DFT results

We ran GGA-PBEsol on As substituting for Si (next to 1 Fe, 7 Hf and 1 Si) in Hf2FeSi2 (space group C2/m) (1 in 12) and found that its electronic density of states near the Fermi level (within about 0.4 eV) is 0.567 states/eV per atom.
When a vanadium dopant on a Nb site in intermetallic NbPd2 (space group Immm) (1-in-9 replacement) is calculated with r²SCAN, the electronic density of states near the Fermi level (within about 0.4 eV) is 0.629 states/eV per atom.
We ran r²SCAN on Hf2Ta3Nb2C7 (space group I4mm) and found that its E_f is -0.85 eV/atom.
When ordered Sn0.5Ge0.25Si0.25 (space group Cm) is calculated with GGA-PBEsol (remark: doubtful: the average over energy may be far from the value at the Fermi level itself, and can even change the other way), the electronic density of states near the Fermi level (within about 0.4 eV) is 0.078 states/eV per atom.
When an Ag dopant on a Sn site (Ag_Sn) in D019 Ti3Sn (space group P6_3/mmc) (8.33% Ag doping) is calculated with GGA-PBEsol (remark: doubtful: the average over energy may be far from the value at the Fermi level itself, and can even change the other way), the electronic density of states near the Fermi level (within about 0.4 eV) is 1.194 states/eV per atom.
We ran rVV10 on a 2D slab of indium bismuth sulfide InBiS (space group C2/m) (1L) and found that its E_f is -0.23 eV/atom.
When a neutral vacancy on the Cl sublattice (V_Cl) in cesium lithium thallium chloride Cs2LiTlCl6 (space group Fm-3m) (pure-element reservoirs, 30-atom supercell) is calculated with GGA-PBEsol, the energy of formation is 1.57 eV.
When intermetallic AgCu5(1 1 0) (space group Amm2) (thickness t = 4.4 Å) is calculated with AM05 (remark: doubtful: it includes the strain energy of another functional's geometry), the surface energy is 1.91 J/m².
We ran HSE06 on the (1 0 0) facet of scandium platinum silicide ScPt2Si2 (space group P4/nmm) (thickness t = 7.7 Å) and found that its theoretical band gap is 0.00 eV.
We ran MACE-MPA-0 (machine-learned potential) on intermetallic Co3NiCu3 (space group R3m) (remark: without LO-TO splitting) and found that its ω_max(Γ) is 254 cm⁻¹.
We ran PET-OMAD-S (machine-learned potential) on CaGaAl2 (space group Pnma) and found that its bulk modulus K is 48 GPa.
We ran r²SCAN on a W dopant on a Ga site (W_Ga) in zinc-blende GaSb (space group F-43m) (1-in-16 replacement) (remark: doubtful: a missing or small moment may come from starting with too little spin, or none) and found that its net spin magnetisation per cell is 1 μ_B and its largest local spin magnetic moment μ_spin is 0.727 μ_B.